DFT results

| compound | symmetry | system | theory | quadrupole coupling eQVzz/h of ²⁷Al [MHz] | net spin on the atom (in its Voronoi cell) [electrons] |
|---|---|---|---|---|---|
| alpha-Al2O3 | R-3c | Ru on Al's site, charge +2, spin 3/2, about C3 symmetry, nucleus: Al with 6 O at 1.82 to 2.05 Å, 3.6 Å from the atom with the most spin, mean of 3 alike | DD-PBE0 on HSE06 geometries | 4.12 | 0.004 |
| wurtzite AlN | P63mc | Be on Al's site next to Hf on Al's site, charge -1, spin 1/2, about C1 symmetry, nucleus: Al with 4 N at 1.87 to 1.90 Å, 3.35 Å from the atom with the most spin | DD-PBE0 on HSE06 geometries | 2.51 | 0.013 |